DFT results

Within DFT (PBEsol), randomly placed W atoms on Ni sites in NiSi (space group Pnma) (12.0 per 100 lattice sites, or 24% of the Ni sites) (remark: a cell changed shape, which a film might not allow) is found to have a root-mean-square displacement of the atoms from their lattice sites of 0.17 Å and a largest principal strain against the perfect crystal at equal volume (in any cell, uncertain by up to 2 points) of 8.8 %. Randomly distributed substitutional Sn on Al sites in Al (aluminum) (space group Fm-3m, #225) (c = 25.0/100 per lattice site) was studied in DFT (PBEsol) (remark: the lattice partly rebuilt itself on relaxing; a cell changed shape, which a film might not allow), where its root-mean-square displacement of the atoms from their lattice sites equals 0.72 Å and its largest principal strain against the perfect crystal at equal volume (in any cell, uncertain by up to 2 points) equals 11.5 %. Within DFT (PBEsol), randomly distributed substitutional Hf on Ru sites in Ru (ruthenium) (space group P6_3/mmc, #194) (c = 3.1/100 per lattice site) is found to have a root-mean-square displacement of the atoms from their lattice sites of 0.04 Å and a largest principal strain against the perfect crystal at equal volume (in any cell, uncertain by up to 2 points) of 0.2 %. Within DFT (PBEsol), randomly distributed substitutional Zr on Si sites in ZrSi2 (zirconium disilicide) (space group Cmcm, #63) (Si-site fraction 18%, overall site fraction 11.8/100) (remark: the lattice partly rebuilt itself on relaxing; a cell changed shape, which a film might not allow) is found to have a root-mean-square displacement of the atoms from their lattice sites of 0.51 Å and a largest principal strain against the perfect crystal at equal volume (in any cell, uncertain by up to 2 points) of 5.6 %. Within DFT (PBEsol), randomly distributed substitutional S on Si sites in TiSi2 (titanium disilicide) (space group Fddd, #70) (Si-site fraction 18%, overall site fraction 11.9/100) is found to have a root-mean-square displacement of the atoms from their lattice sites of 0.10 Å and a largest principal strain against the perfect crystal at equal volume (in any cell, uncertain by up to 2 points) of 1.1 %. Within DFT (PBEsol), randomly distributed substitutional Sc on Al sites in ScAl (space group Pm-3m, #221) (6.1 per 100 lattice sites, i.e. 12% of the Al sublattice, ferromagnetic initialization) (remark: relaxed without spin) is found to have a root-mean-square displacement of the atoms from their lattice sites of 0.12 Å and a largest principal strain against the perfect crystal at equal volume (in any cell, uncertain by up to 2 points) of 0.7 %. Antisite mixing between the sublattices of CoAl (cobalt aluminide) (space group Pm-3m, #221) (chemical long-range order 0.91 (1 ordered, 0 random), spin-polarized from a ferromagnetic start) was studied in DFT (PBEsol) (remark: from only two cells; a cell was relaxed with other moments than it ended with), where its root-mean-square displacement of the atoms from their lattice sites equals 0.06 Å and its largest principal strain against the perfect crystal at equal volume (in any cell, uncertain by up to 2 points) equals 0.1 %. Randomly placed I atoms on Mo sites in Mo (space group Im-3m) (3.0 per 100 lattice sites) was studied in DFT (PBEsol), where its root-mean-square displacement of the atoms from their lattice sites equals 0.04 Å and its largest principal strain against the perfect crystal at equal volume (in any cell, uncertain by up to 2 points) equals 0.1 %. Within DFT (PBEsol), randomly distributed substitutional Ti on Si sites in TiSi (titanium monosilicide) (space group Pnma, #62) (12.0 per 100 lattice sites, i.e. 24% of the Si sublattice, ferromagnetic initialization) (remark: the lattice partly rebuilt itself on relaxing; a cell changed shape, which a film might not allow; relaxed without spin) is found to have a root-mean-square displacement of the atoms from their lattice sites of 0.29 Å and a largest principal strain against the perfect crystal at equal volume (in any cell, uncertain by up to 2 points) of 8.6 %. Randomly distributed substitutional Cu on Ni sites in NiAl (nickel monoaluminide) (space group Pm-3m, #221) (Ni-site fraction 50%, overall site fraction 25.0/100) was studied in DFT (PBEsol), where its root-mean-square displacement of the atoms from their lattice sites equals 0.05 Å and its largest principal strain against the perfect crystal at equal volume (in any cell, uncertain by up to 2 points) equals 0.3 %. Within DFT (PBEsol), randomly distributed substitutional Ni on Si sites in Ni3Si (trinickel silicide) (space group Pm-3m, #221) (5.8 per 100 lattice sites, i.e. 23% of the Si sublattice, ferromagnetic initialization) is found to have a root-mean-square displacement of the atoms from their lattice sites of 0.02 Å and a largest principal strain against the perfect crystal at equal volume (in any cell, uncertain by up to 2 points) of 0.1 %. Randomly distributed substitutional Cl on Al sites in TiAl (titanium aluminide) (space group P4/mmm, #123) (Al-site fraction 12%, overall site fraction 5.9/100) was studied in DFT (PBEsol) (remark: many defects may have changed form on relaxing), where its root-mean-square displacement of the atoms from their lattice sites equals 0.24 Å and its largest principal strain against the perfect crystal at equal volume (in any cell, uncertain by up to 2 points) equals 0.8 %.